a free-standing (111) film of 5 cation layers cut from polar orthorhombic (Pca21) Hf0.5Zr0.5O2, polar axis c, Hf and Zr in alternate planes, with 4 × (O replaced by NH) on each face per 45 Å² cell by one-shot HSE06 on r2SCAN+rVV10 orbitals and geometries (remark: not checked against measurements; includes the effect of the field from its faces' net charge) → excess energy normalised to surface area, averaged over both sides, taking the crystal and free NH₃ and H₂O at 0 K as zero 2.844 J m⁻², energy with respect to the bulk monoclinic (P21/c) phase and isolated NH₃ and H₂O molecules at 0 K 871.8 meV per cation, substitution energy relative to the clean slab, per O replaced by NH, with NH₃ as reactant and H₂O as by-product (negative if exothermic) 1.097 eV
a free-standing (100) film of 6 cation layers cut from tetragonal (P42/nmc) HfO2, indexed on a 3.6 × 3.6 × 5.2 Å cell, bare by one-shot HSE06 on r2SCAN+rVV10 orbitals and geometries (remark: not checked against measurements; the film left that phase as it relaxed, and what it became depends on the search) → slab energy in excess of the bulk crystal divided by the total area of both surfaces 1.158 J m⁻², E − E(bulk monoclinic P21/c) 598.5 meV per cation
a free-standing (101) film of 2 cation layers cut from tetragonal (P42/nmc) ZrO2, indexed on a 3.6 × 3.6 × 5.2 Å cell, with 4 × (O replaced by 2 F) on each face per 45 Å² cell by one-shot HSE06 on r2SCAN+rVV10 orbitals and geometries (remark: not checked against measurements; the film left that phase as it relaxed, and what it became depends on the search; the phase may yet survive in DFT) → excess energy normalised to surface area, averaged over both sides, taking the crystal and free HF and H₂O at 0 K as zero -1.225 J m⁻², energy with respect to the bulk monoclinic (P21/c) phase and isolated HF and H₂O molecules at 0 K -772.6 meV per cation, E_sub per substitution of 2 F for one O on the pristine slab, using HF and producing H₂O (negative when energetically favoured) -1.655 eV